Simulation summary

HSE06 ΔSCF on r²SCAN+rVV10 geometries run on hydroxylated monoclinic HfO2(-111), with 2.3 terminal OH and 2.3 bridging OH per nm², surface Hf atom (bonded to 7 O, and to N of the adsorbate; 1.8 Å below the adsorbate-free surface's top heavy atom) beside intact adsorbed NH, coverage 0.76 per nm² (remark: its lab check passed, but had no case like this; less sure for a transition metal in a compound) finished: Hf 4f7/2 CLS relative to the substrate component = 0.13 eV